Computed values

Sr2CP2Cl2 (C2/m), -3% biaxial (001) strain at constant perpendicular cell length / PBE0@PBE / calculated direct gap E_g,dir 2.983 eV
IrMn (P4/mmm), -2.4% biaxial strain in the (001) plane / SevenNet-l3i5 (machine-learned potential) / strain-induced change in total energy 25.50 meV/atom / mean in-plane normal stress in the tension-positive convention -14.09 GPa
Pt4YLaSi4 (Cmmm) / DFT (r2SCAN) / unit cell dimension a 6.053 Å / b lattice parameter 9.943 Å / unit-cell parameter c 6.043 Å / density ρ 10.23 g/cm³ / mean NN distance 2.584 Å / distance from platinum to the closest atom in its first coordination shell 2.405 Å
ordered Sn0.25Si0.75O2 (P2/m), Pm ordering / rigid-ion Morse (force field) / atomic volume 9.2 Å³/atom
ordered GaSe0.75S0.25 (P3m1) / HSE06@PBE / calculated direct gap E_g,dir 1.750 eV
ZnSr2N2 (I4/mmm), ε_biax = +1% in the (100) plane / DFT-PBEsol (remark: doubtful) / directional harmonic mean hole mass ⟨1/m_h*⟩⁻¹ 0.741 m_0
PbZn3Te4 (P63mc) / DFT (r2SCAN) / atomic volume 32.7 Å³/atom
ordered Zr0.5Hf0.5O2 (P21212) / DFT (r2SCAN) / formation enthalpy -3.83 eV atom⁻¹